Computed values

We ran PET-OMAD-S+D3(BJ) (machine-learned potential) on InAlSb2 (#160) and found that its average volume per atom is 30.6 Å3/atom.

When a sheet of MoTe2 (two layers, parallel, Te over a hollow) is calculated with HSE06 (remark: doubtful), the E_vac − E_CBM is 3.65 eV.

We ran LDA on Co6NiPd (#25) (SL with (m, n) = (1, 1)) and found that its net spin moment is 1.35 μB/atom.

When CdMgZn2Se2S2 (#111) (SL with (m, n) = (2, 2)) is calculated with PET-MAD-S 1.6 (machine-learned potential), the bulk modulus B is 60 GPa.